DFT results

Q: What does r²SCAN+rVV10 give for the etch step (*O)2SiF(OH) + HF(g) + NH3(g) → (*O)SiF2(OH) + *OH + NH3(g) (HF breaking the Si-O back bond, with NH3 as the proton's relay) on amorphous SiO2 with a surface OH concentration of 4.1 × 10¹⁴ cm⁻² (initial Si site coordination: 1 F at 1.59 Å + 3 O at 1.59/1.61/1.63 Å, A_cell = 1.45 nm²) (remark: not checked against measurements; one patch of a glass that a learned potential made; one site of one small amorphous model; the reference surface relaxed to a lower form; the surface is metastable, as it has a lower form)?
A: The coadsorption energy of the two molecules before reaction (negative = bound) is -1.60 eV, the energy of reaction between the separated reactants and the separated products is -0.42 eV, the reaction energy ΔE = E(separated products) − E(separated reactants), best site found is -0.73 eV and the reaction energy with products still adsorbed, relative to the separated reactants is -1.23 eV.